Simulation summary

* zinc carbonate (space group Pnma, no. 62): HSE06 hybrid DFT calculated band gap Eg 5.89 eV